Computed values

hybrid DFT (HSE06) run on Ag2NiCrF7 weberite finished: computed smallest valence-to-conduction band separation at the same k-point = 3.52 eV
r2SCAN+rVV10 run on orthorhombic RbZr2Se6 (space group Immm) finished: per-atom electron population of the occupied Rb(4p) states = 6.0, band center ε_4p − E_F of occupied Rb states = -11.97 eV, per-atom electron population of the occupied Zr(4d) states = 2.7, per-atom electron population of the occupied Se(4p) states = 4.5, band center ε_4p − E_F of occupied Se states = -3.32 eV
DFT (r2SCAN) run on BaSnO3 (space group P21/c) finished: valence-band separation E_v1 − E_v2 = 0.00 eV
DFT (r2SCAN) run on orthorhombic BaIr2Ga3 (space group Cmcm) finished: atomic volume = 19.6 Å³ per atom